DFT results

With r²SCAN+SOC, we obtain for mercury substituting for gallium (next to 8 Ga and 4 La) in LaScGa6 intermetallic in P4/mmm (1 of 24 replaced) a substitution energy of 0.2 eV.

Calculations on selenium substituting for tellurium (site 4 of 4) in HgZn3Te4 (mercury zinc telluride) in P1 (1 of 16 replaced) with HSE06 yield a substitution energy of -0.2 eV.

With PET-OMat-S (machine-learned potential), we obtain for Sb substituting for Te in Na3TeH in P63/mmc (1 in 6) a substitution energy of 1.8 eV.

Calculations on B substituting for N (next to 6 Nb) in Nb3MoN4 in P-6m2 (1 in 16) with MS1 (remark: doubtful: it includes the strain energy of another functional's geometry) yield a substitution energy of 1.5 eV.

Calculations on Ir substituting for Ru in RuAgF6 in P-31c (1 in 6) with r2SCAN (remark: doubtful) yield a substitution energy of 2.0 eV.

With SG4, we obtain for nitrogen substituting for selenium in rock-salt PbSe (1 of 16 replaced) (remark: doubtful: it includes the strain energy of another functional's geometry) a substitution energy of 3.6 eV.

Calculations on vanadium substituting for chromium in cubic Laves phase Cr2Nb (1 of 16 replaced) with LAK (remark: doubtful: it includes the strain energy of another functional's geometry) yield a substitution energy of -0.9 eV.

With HSE06, we obtain for nitrogen substituting for carbon in Ti3AuC (titanium gold carbide) in Cmcm (1 of 6 replaced) a substitution energy of -1.8 eV.

With r2SCAN, we obtain for manganese substituting for cobalt in FeCoHfSi2 (iron cobalt hafnium silicide) in I-4m2 (1 of 5 replaced) a substitution energy of 0.6 eV.

Calculations on As substituting for Ga in V2GaC in P63/mmc (1 in 8) with LDA (remark: doubtful: it includes the strain energy of another functional's geometry) yield a substitution energy of 0.1 eV.

With r2SCAN, we obtain for Pb substituting for In (6-fold site) in Ni2Ag2In5Bi in P3m1 (1 in 15) a substitution energy of 0.6 eV.

Calculations on Cu substituting for Si in NiSi2 in Fm-3m (1 in 32) with r2SCAN yield a substitution energy of -0.6 eV.

With PET-OMat-S (machine-learned potential), we obtain for Pt substituting for Pd (site 1 of 4) in Ca2Pd9Bi in P4/mmm (1 in 18) a substitution energy of 0.2 eV.

With HSE06, we obtain for tellurium substituting for cadmium in CdIn2O4 (cadmium indium oxide) in I41/amd (1 of 4 replaced) (remark: doubtful: it includes the strain energy of another functional's geometry) a substitution energy of 3.1 eV.

Calculations on lead substituting for aluminum (site 2 of 3) in La2Au3AgAl4 intermetallic in C222 (1 of 12 replaced) with optB86b-vdW (remark: doubtful: it includes the strain energy of another functional's geometry) yield a substitution energy of 1.1 eV.

With optB86b-vdW, we obtain for tin substituting for arsenic in AsP3 in Cm (1 of 12 replaced) (remark: doubtful: it includes the strain energy of another functional's geometry) a substitution energy of 0.0 eV.